Computed values

tetragonal MgGa2SiN4 [I-42m]
functional: r²SCAN
rate of change of band-gap energy with temperature at 300 K: -0.50 meV/K
ΔEg(ZPR): -354 meV
band gap renormalization at 300 K: -428 meV
temperature-induced bandgap shift from 0 K to 300 K: -74 meV
mean ε∞: 4.80

monoclinic YCuSnS3 [P2_1/m]
functional: r²SCAN
electron-phonon contribution to the band gap temperature coefficient at 300 K (fixed lattice): -0.44 meV/K
constant-volume zero-point band-gap renormalisation: -108 meV
explicit electron-phonon contribution to the Eg shift at 300 K (zero-point plus thermal): -198 meV

rhombohedral Lu6WO12 [R-3]
functional: r²SCAN
implicit (volume expansion) part of the temperature derivative of the energy gap at 300 K: 0.10 meV/K
thermal-expansion term of the zero-point band-gap renormalisation: 26 meV
thermal expansion (TE) correction to the static-lattice bandgap at 300 K: 45 meV

Y3CuGeS7 [P63]
functional: r²SCAN
rate of change of band-gap energy with temperature at 300 K: -0.79 meV/K
ΔEg(ZPR): -180 meV
band gap renormalization at 300 K: -330 meV
temperature-induced bandgap shift from 0 K to 300 K: -150 meV
mean ε∞: 7.10

orthorhombic CdSO4 (cadmium(II) sulfate) [Cmcm]
functional: r²SCAN
rate of change of band-gap energy with temperature at 300 K: -1.12 meV/K
ΔEg(ZPR): -523 meV
band gap renormalization at 300 K: -744 meV
temperature-induced bandgap shift from 0 K to 300 K: -221 meV
mean ε∞: 2.80

monoclinic ZnAs2 (zinc diarsenide) [P2_1/c]
functional: r²SCAN
rate of change of band-gap energy with temperature at 300 K: -0.27 meV/K
ΔEg(ZPR): -41 meV
band gap renormalization at 300 K: -97 meV
temperature-induced bandgap shift from 0 K to 300 K: -56 meV
mean ε∞: 11.40

orthorhombic CdZn4Se4S [Imm2]
functional: r²SCAN
rate of change of band-gap energy with temperature at 300 K: -0.45 meV/K
ΔEg(ZPR): -87 meV
band gap renormalization at 300 K: -184 meV
temperature-induced bandgap shift from 0 K to 300 K: -97 meV
mean ε∞: 6.20

tetragonal Al2GeSe [I-42d]
functional: r²SCAN
implicit (volume expansion) part of the temperature derivative of the energy gap at 300 K: 0.00 meV/K
thermal-expansion term of the zero-point band-gap renormalisation: 6 meV
thermal expansion (TE) correction to the static-lattice bandgap at 300 K: 4 meV

orthorhombic InS (indium(II) sulfide) [Pnnm]
functional: r²SCAN
electron-phonon contribution to the band gap temperature coefficient at 300 K (fixed lattice): -0.59 meV/K
constant-volume zero-point band-gap renormalisation: -95 meV
explicit electron-phonon contribution to the Eg shift at 300 K (zero-point plus thermal): -224 meV

wurtz-stannite AgCd2GaS4
functional: r²SCAN
electron-phonon contribution to the band gap temperature coefficient at 300 K (fixed lattice): -0.33 meV/K
constant-volume zero-point band-gap renormalisation: -93 meV
explicit electron-phonon contribution to the Eg shift at 300 K (zero-point plus thermal): -155 meV

rhombohedral MgB9N [R-3m]
functional: r²SCAN
electron-phonon contribution to the band gap temperature coefficient at 300 K (fixed lattice): -0.35 meV/K
constant-volume zero-point band-gap renormalisation: -198 meV
explicit electron-phonon contribution to the Eg shift at 300 K (zero-point plus thermal): -258 meV

B1 yttrium mononitride
functional: r²SCAN
electron-phonon contribution to the band gap temperature coefficient at 300 K (fixed lattice): 0.22 meV/K
constant-volume zero-point band-gap renormalisation: -52 meV
explicit electron-phonon contribution to the Eg shift at 300 K (zero-point plus thermal): -3 meV

wurtzite BP [P63mc]
functional: r²SCAN
electron-phonon contribution to the band gap temperature coefficient at 300 K (fixed lattice): -0.11 meV/K
constant-volume zero-point band-gap renormalisation: -104 meV
explicit electron-phonon contribution to the Eg shift at 300 K (zero-point plus thermal): -117 meV

monoclinic copper germanium sulphide
functional: r²SCAN
implicit (volume expansion) part of the temperature derivative of the energy gap at 300 K: -0.10 meV/K
thermal-expansion term of the zero-point band-gap renormalisation: -27 meV
thermal expansion (TE) correction to the static-lattice bandgap at 300 K: -43 meV

monoclinic aluminium niobate
functional: r²SCAN
rate of change of band-gap energy with temperature at 300 K: -0.53 meV/K
ΔEg(ZPR): -664 meV
band gap renormalization at 300 K: -741 meV
temperature-induced bandgap shift from 0 K to 300 K: -77 meV
mean ε∞: 3.90

orthorhombic PbSbO2I [Cmcm]
functional: r²SCAN
electron-phonon contribution to the band gap temperature coefficient at 300 K (fixed lattice): -0.46 meV/K
constant-volume zero-point band-gap renormalisation: -191 meV
explicit electron-phonon contribution to the Eg shift at 300 K (zero-point plus thermal): -273 meV